First-principles data

HF₂⁻ attack on cluster-modeled low-k organosilicate (SiF₃-CH₃) in water with Si-C bond rupture, 2 further explicit waters, etchant at 1 mol/L, associative path
functional: ωB97M-V/C-PCM//B3LYP-D4
remark: this method missed its lab check; the change with temperature is unreliable
base-10 logarithm of the per-bond Eyring rate in s⁻¹ at 80 °C and an etchant concentration of 1 mol L⁻¹: -6.5

the reaction H2* → 2 H* on Ru(0001) precovered with 2.5 acac per nm², 1.59 nm² cell, acac: acetylacetonate
functional: r2SCAN+rVV10//rev-vdW-DF2
remark: the same calculation in rev-vdW-DF2 missed its lab check on clean surfaces' barriers; the clean surface's cell may differ in width
change in apparent activation energy relative to the clean surface, both measured from the gas phase: 0.11 eV

glassy InGaZnO₄, Ga atom (bonded to 4 O; 3.39 Å from the defect) at interstitial H (charge -1; as a hydroxyl; nearest metals Ga at 2.6 Å, Zn at 2.6 Å, Zn at 2.7 Å, In at 3.0 Å and Ga at 3.2 Å)
functional: HSE06 on r2SCAN geometries
remark: such values missed their lab check; a learned potential made the glass; it may ionize in a larger cell; metals trap two of the electrons, and in HSE06 such forms are almost never as stable as charge +1; includes a lasting rearrangement of the glass
C_Q(⁷¹Ga): 13.9 MHz

the reaction RhCl(PF3)2* + BH2* → Rh(PF3)2* + BH2Cl* on Rh(211)
functional: harmonic transition-state theory on rev-vdW-DF2
remark: this method missed its lab check on barriers; the barrier may be far too high, as the path may not begin at the reactant's lowest pose; the path may not begin at the reactant's pose; only an estimate, as no saddle converged; further bonds break past the saddle
log10 of the reverse rate constant in s⁻¹ at 300 °C, per site at unit coverages: 7.5

interstitial Au in amorphous Ta₄N₅, relaxed from the largest voids, mean over sites
functional: DFT (r2SCAN)
remark: a learned potential made the glass
electrons lost by Au at its resting site (Bader analysis): -0.66 e
Bader volume of Au at its equilibrium site: 21.9 Å^3
magnetic moment of Au at rest: 0.0 Bohr magnetons
minimum interatomic distance to Au at its resting site: 2.50 Å

bare (110)-oriented molybdenum surface, C atom (bonded to 2 O and C, and to Mo of the surface) of intact adsorbed acetic acid, coverage 0.89 per nm²
functional: RPBE ΔSCF on r2SCAN+rVV10 geometries
Fermi-referenced C 1s XPS binding energy calibrated to a single measured peak: 286.56 eV

H-decorated Ge dangling-bond defect (two Ge-Ge back bonds, one Ge-O back bond) close to the Ge(001)-HfO₂ interface, 0.3 Å into the Ge from interface 2, the lower (001) face of Ge against HfO2
functional: hybrid DFT (HSE06)
remark: one site in one model
net spin polarization N↑ − N↓ in charge state 0: 0.00 Bohr magnetons

Ti₃SiC₂ (P6₃/mmc), Ruᵢ
functional: RPBE on r2SCAN geometries
remark: not checked against measurements
dissolution energy of Ru, referenced to bulk Ru: 0.67 eV

sandwich of non-crystalline Al₂O₃ between tungsten (110) slabs enriched in oxygen by 6.2 atoms per nm², W atom (bonded to 14 W at 2.71 to 3.20 Å; 4.4 Å into the electrode from the electrode's outer plane) in a stack
functional: DFT (r2SCAN)
remark: one small model of the interface; the stack has a lower, rebuilt form
ground-state atoms-in-molecules (AIM) charge on W: 0.02 e

monoclinic ZrO₂, Rh_Zr, net spin 3 μB at charge +2 and 2 μB at charge +1
functional: HISS
remark: the same atoms are lower as another defect; such values missed their lab check
vertical transition energy for radiative electron capture, initial charge state +2: 4.08 eV

LiGe (I4₁/amd), r2SCAN structure
functional: LAK
G/A (ballistic) across (001): 0.367 ×10¹⁵ S/m²
G/A (ballistic) across (100): 0.421 ×10¹⁵ S/m²
G/A (ballistic) across (110): 0.437 ×10¹⁵ S/m²
G/A (ballistic) across (101): 0.420 ×10¹⁵ S/m²
G/A (ballistic) across (111): 0.436 ×10¹⁵ S/m²

one Ir atom on defect-free freestanding single-layer 1H-MoTe₂
functional: rev-vdW-DF2 on r2SCAN+rVV10 geometries
remark: the same calculation in r2SCAN+rVV10 missed its lab check
E_ads at the most favorable site, referenced to the isolated atom, positive for binding: 5.51 eV
ΔE_TS for atom permeation, referenced to the gas-phase atom: -3.37 eV

α-PbO2-type TiO2 with 1 Bi for Ti and 1 Ta for Ti in 8 formula units, lowest arrangement found, stress-free
functional: DFT (LDA)
remark: the same calculation in r2SCAN+rVV10 missed its lab check; the α-PbO2-type cell is partly reconstructed; these methods wrongly put other TiO2 phases below rutile; the α-PbO2-type cell's phonons weren't tested
ΔE vs. rutile: -119.8 meV per formula unit

amorphous indium gallium zinc oxide with an atomic ratio of In:Ga:Zn = 1:1:4, O atom (of a hydroxyl; neighbours Ga at 1.99 Å (which has 5 O), Zn at 2.01 Å (4 O), Zn at 2.18 Å (5 O); H at 0.979 Å; 0.98 Å from the defect) at interstitial H (charge +1; as a hydroxyl; nearest metals Zn at 2.4 Å, Ga at 2.5 Å, Zn at 2.7 Å, Zn at 2.7 Å and Zn at 2.7 Å)
functional: LAK on r2SCAN geometries
remark: such values missed their lab check; a learned potential made the glass; includes a lasting rearrangement of the glass
C_Q (e²qQ/h) of ¹⁷O: -6.37 MHz
EFG asymmetry parameter η: 0.10

an isolated pair of neutral Ti and Sr atoms, lowest electronic state found, classical scattering by the repulsive part of the potential, by centre-of-mass energy
functional: scalar-relativistic LDA
remark: not checked against measurements
elastic momentum-transfer cross section Q_m at 100 eV: 4.06 Å²
elastic momentum-transfer cross section Q_m at 300 eV: 2.48 Å²
elastic momentum-transfer cross section Q_m at 1000 eV: 1.28 Å²
elastic momentum-transfer cross section Q_m at 3000 eV: 0.625 Å²

rhodium cluster (n = 5) on a bare RuO₂(110) substrate, lowest form found, unreacted with the surface
functional: DFT-PBEsol
remark: the same calculation in r2SCAN+rVV10 missed its lab check; includes a change of the slab's own moment; the slab's magnetism may be an artefact
−E_form per atom of the adsorbed cluster, relative to isolated adatoms (positive = stable): 1.24 eV
energy cost of splitting off one atom as an isolated adatom: 1.74 eV

SiF₄ on Ge(100)-(2×1) with each dimer atom capped by a single H, coverage 0.78 per nm², intact
functional: RPBE-D3//r2SCAN+rVV10
remark: not checked against measurements
E_slab+ads − E_slab − E_ads,free: -0.20 eV

Si–Ge bond cleavage in Si(GeH₃)₂F-GeH₃ (a cluster model of SiGe) by F⁻ in aqueous solution, 3 further explicit waters, etchant at 1 mol/L, associative path
functional: LC-ωPBE-D3(BJ)/SMD//B3LYP-D4
remark: this method missed its lab check
Gibbs free energy of the product complex relative to the separated reactants at 25 °C: -56.9 kJ mol⁻¹

bixbyite In₂O₃ (Ia3̄), Fᵢ-Hᵢ associate, charge +1, spin 1/2, about C1 symmetry, nucleus: F with 3 In at 2.14 to 2.40 Å and 1 O at 2.43 Å, part of the defect, 4.72 Å from the atom with the most spin
functional: hybrid DFT (HSE06)
remark: the defect's images may have set the spin's place; in a test radical the isotropic part was over 25% off the all-electron value
¹⁹F isotropic hyperfine interaction A_iso: 14.4 MHz
anisotropic ¹⁹F hyperfine constant b (A∥ = a + 2b): 47.2 MHz

PF5 adsorbed on α-cristobalite SiO2(101) with 4.9 single silanols per nm², coverage 0.61 per nm², intact
functional: ωB97M-V//r2SCAN+rVV10
remark: the same calculation in r2SCAN+rVV10 missed its lab check; at best metastable, as a reacted form is lower in r2SCAN+rVV10
E_slab+ads − E_slab − E_ads,free: -0.55 eV

reaction Co(acac)3(g) + 1/2 Si2H6(g) → CoSi(s) + 9/4 CH3CHCHC(CH3)O(g) + 15/4 CO(g) + 3 H2(g), acac: acetylacetonate
functional: r2SCAN+rVV10//rev-vdW-DF2
remark: this method missed its lab check, putting depositions too far uphill
electronic energy of reaction: 6.25 eV
free energy change of the reaction at 200 °C, 1 bar of each gas: -0.04 eV
free energy change of the reaction at 300 °C, 1 bar of each gas: -1.19 eV
free energy change of the reaction at 400 °C, 1 bar of each gas: -2.33 eV

aqueous conversion of [Ce(SO4)2(OH)(H2O)5]²⁻ (dodecahedral, doublet, ligand bound by 2 sulfuryl O) to [Ce(SO4)2(OH)(H2O)4]²⁻ (dodecahedral, doublet, ligand bound by 3 sulfuryl O), balanced by liquid water; ligand, in any protonation state: sulfate
functional: ωB97M-V/SMD//B3LYP-D4 with 12 explicit outer waters and a learned potential's vibrations
remark: not checked against measurements; unsure by about 10 kJ/mol
ΔG° at 25 °C: 16.0 kJ mol⁻¹

Si(111), with one OH on each top Si atom, reaction O-H* + MoO2Cl2 → O-MoO2Cl* + HCl (first ligand exchange), 1.15 nm² cell
functional: transition-state theory on RPBE//r2SCAN+rVV10
remark: r2SCAN+rVV10 missed its lab check on barriers
lg(r/s⁻¹) per free surface site, gas → TS, 1 Torr, 100 °C: -13.6
lg(r/s⁻¹) per free surface site, gas → TS, 1 Torr, 200 °C: -10.7
lg(r/s⁻¹) per free surface site, gas → TS, 1 Torr, 300 °C: -8.8
lg(r/s⁻¹) per free surface site, gas → TS, 1 Torr, 400 °C: -7.4

BaTiO₃ (perovskite, 8 f.u. cell, 4 Ca in place of Ba), one quasi-random cell, stress-free
functional: DFT-PBEsol
remark: not checked against measurements; the perovskite cell's tilts and polarity may come from its cation order
total energy minus the combined energy of 0.5 BaTiO₃ and 0.5 CaTiO₃, each in the perovskite structure: 147.2 meV per formula unit

La2RhIn8 (P4/mmm), r2SCAN structure
functional: LAK + Boltzmann transport with a constant mean free path
remark: the same calculation in r2SCAN missed its lab check; so anisotropic that a polycrystal's value can lie far from the mean
effective carrier density derived from the magnitude of the averaged Hall coefficient at 295 K: 1.50 ×10²² cm⁻³
Hall mobility at 295 K normalized to a 1 nm mean free path: 2.32 cm² V⁻¹ s⁻¹

outward diffusion of N at the stepped Ir(211) surface, 1.4 N atoms/nm², from its most stable site up to 2.15 Å deep to that on the surface
functional: rev-vdW-DF2
overall classical barrier height (ZPE excluded): 0.14 eV
change in the energy barrier on including zero-point energy: -0.03 eV
frequency prefactor evaluated at 300 °C: 8.3e+12 s⁻¹

metal-insulator-metal stack of monoclinic (010) HfO₂ with (001) TiN electrodes and an additional oxygen dose of 3.7 × 10¹⁴ atoms/cm², O atom (bonded to 1 H at 0.97 Å, 1 Ti at 2.05 Å and 1 Hf at 2.06 Å; bonded to the added H; 2.0 Å into the monoclinic HfO2(010) from the electrode's outer plane) at interstitial H (2.2 Å into the monoclinic HfO2(010) from the electrode's outer plane) in a stack
functional: PBEsol ΔSCF on r2SCAN geometries
remark: atoms' shifts narrowly missed their lab check; one small model of the interface
E_B(O 1s, with defect) − E_B(O 1s, same atom without defect): 1.85 eV
initial-state contribution to the O 1s core-level shift relative to the same atom without the defect: 0.84 eV
final-state term of ΔE_B(O 1s) relative to the same atom in the defect-free model: 1.01 eV

Si3N4 on the polar faces of GaN, N atom (bonded to 3 Si at 1.72 to 1.80 Å; 3.0 Å from the defect's centre; 4.2 Å into the amorphous Si3N4 from the interface at the Ga face (0001) of GaN) at an N vacancy (charge -1; 5.1 Å into the amorphous Si3N4 from the interface at the Ga face (0001) of GaN) in a stack
functional: r2SCAN ΔSCF on HSE06 geometries
remark: atoms' shifts narrowly missed their lab check; one small model of the interface; includes a wider rearrangement of the stack
E_B(N 1s, with defect) − E_B(N 1s, same atom without defect): -0.93 eV

bare Mo(110) versus AlN(0001), with NH₂ on three in four of the top Al atoms and NH₃ on the rest, initial uptake of MoOCl4 with no inhibitor, precursor at 10 Pa
functional: transition-state theory on rev-vdW-DF2//r2SCAN+rVV10 (no better than guessing on published processes)
remark: this method missed its lab check on sticking probabilities; first steps on ideal surfaces, not a film's selectivity; this approach missed its lab check on selectivity; uptake on Mo(110) may be too high
log10 of the ratio of the uptake rate on Mo(110) to that on AlN at 250 °C: 5.2
log10 of the ratio of the uptake rate on Mo(110) to that on AlN at 400 °C: 5.1
log10 of the ratio of the uptake rate on Mo(110) to that on AlN at 550 °C: 5.1

AbA BaB configuration of single-layer WSSe atop single-layer MoSe₂ with the S face of the S-W-Se sandwich in contact, sites lettered from the bottom, anions in capitals, strained to a common lattice
functional: DFT (LDA)
remark: not checked against measurements
interlayer separation measured between the facing planes of atoms: 2.996 Å
electrostatic potential jump from the vacuum below to the vacuum above: 631.7 mV
rigid-layer shear mode frequency: 18.9 cm^-1
interlayer breathing frequency ω_LB in the rigid-layer model: 31.1 cm^-1

amorphous ternary oxide containing indium and zinc in a mole ratio of 5 to 1, In atom (bonded to 6 O; 2.91 Å from the defect) at interstitial H (charge -1; as a hydroxyl; nearest metals Zn at 2.5 Å, In at 2.6 Å, In at 2.8 Å, In at 2.9 Å and In at 2.9 Å)
functional: DFT (r2SCAN)
remark: such values missed their lab check, which had only other elements; a learned potential made the glass; it may ionize in a larger cell; metals trap two of the electrons, and in HSE06 such forms are almost never as stable as charge +1; includes a lasting rearrangement of the glass
¹¹⁵In quadrupolar coupling constant C_Q: -169 MHz
EFG asymmetry parameter η: 0.36

one Rh atom on suspended single-layer h-BN with a 21.8° tilt GB made of 5-7 rings, N-N bonded
functional: rev-vdW-DF2 on r2SCAN+rVV10 geometries
remark: the same calculation in r2SCAN+rVV10 missed its lab check
E_ads at the most favorable site, referenced to the isolated atom, positive for binding: 2.07 eV
ΔE_min (ref. adatom on pristine sheet): -0.74 eV